Calculated properties

Calculations on Mn at the coincidence-site interface joining Ir(111) to TiN(001) (area per solute 1.02 nm², supercell with 16:11 surface cells, rotation angle 4.3°, in-plane strains in TiN of 3.6% and 0.3%) with r²SCAN (remark: this method missed its lab check; an idealized interface, with no sites tried inside the TiN) yield a Rice-Wang change in the work of separation per solute atom (negative if embrittling) (solute on the Ir fracture surface) of -0.09 eV and a change in the work of separation per area (solute on the Ir fracture surface) of -0.01 J/m².
Calculations on a Ga dangling bond (backed by three N) with added SH near the interface of HfO2 on GaN(0001) (0.7 Å into the GaN from interface 1, the Ga face, (0001), of GaN against HfO2) with HSE (remark: one site in one model; the passivant also bonds to other atoms; its depth differs with its charge) yield a net spin moment (charge state 0) of 0.00 μB.
Calculations on t-phase Hf₀.₇₅Zr₀.₂₅O₂ (P42/nmc) with 12.5% Y (cation-site basis) and 3.12% compensating O vacancies (O-site basis) (stress-free, Hf₂₁Zr₇Y₄O₆₂ SQS supercell, one configuration) with r²SCAN+rVV10 (remark: not checked against measurements) yield a mean optical permittivity of 4.73.
Calculations on an isolated Ir adatom at the A-type step (square microfacet) of Os(0001) with transition-state theory on r²SCAN+rVV10 (remark: this method missed its lab check on barriers) yield a rate per path of hopping on the terrace (25 °C) of 0.42 s⁻¹, a rate per path of hopping on the terrace (100 °C) of 160 s⁻¹, a rate per path of hopping on the terrace (250 °C) of 140000 s⁻¹ and a rate per path of hopping on the terrace (400 °C) of 6.2e+06 s⁻¹.
Calculations on an O atom (bonded to 3 In; 3.58 Å from the defect) at an O vacancy (charge 0; the missing O was bonded to 4 In; nearest metals In at 1.8 Å, In at 1.9 Å, In at 2.2 Å, In at 2.9 Å and In at 3.5 Å) in amorphous In2O3 with HSE06 on r²SCAN geometries (remark: such values missed their lab check; a learned potential made the glass; it may ionize in a larger cell) yield a quadrupole coupling C_Q of ¹⁷O of 5.42 MHz.
Calculations on the band of the Hf-N stretch of N bonded to two C and Hf (one mode per cell) at the reacting site after the step Hf(NEtMe)4 → Hf(NEtMe)3* + NEtMe* on clean p(2×2)-reconstructed Ge(100) surface with asymmetric dimers (supercell cross-section 1.3 nm²) with r²SCAN+rVV10 (remark: the product may have lower forms) yield a mean length of the stretching bonds of 2.019 Å, a Cartesian force constant between the bond's two atoms (along the bond) of 16.9 eV/Å² and a share of the named motion in the band of 34 %.
Calculations on gaseous WCl5(NCMe) (name: (acetonitrile)pentachlorotungsten) with G0W0@ωB97X-D3(BJ)//ωB97X-D3(BJ) (remark: not checked against measurements) yield a binding energy of occupied level 7 (counted from the highest, with levels of like energy grouped) of 12.6 eV, a binding energy of occupied level 8 (counted from the highest, with levels of like energy grouped) of 12.7 eV, a binding energy of occupied level 9 (counted from the highest, with levels of like energy grouped) of 12.9 eV, a binding energy of occupied level 10 (counted from the highest, with levels of like energy grouped) of 13.2 eV, a binding energy of occupied level 11 (counted from the highest, with levels of like energy grouped) of 13.3 eV and a binding energy of occupied level 12 (counted from the highest, with levels of like energy grouped) of 13.7 eV.
With HSE06 + one-dimensional multiphonon theory, we obtain for F on O's site in alpha-quartz GeO2 (P3121) (net spin 1 μB at charge 0 and 0 μB at charge -1, in a metastable form at charge 0) (remark: one charge is never the lowest (negative U); it has rearranged away from the named sites; one vibration describes it poorly; near or past the s-wave limit, so it only shows fast capture; such values missed their lab check badly, and real capture can be far faster) a direct multiphonon capture cross-section at 450 K (electron capture at charge 0) of 5.2e-14 cm².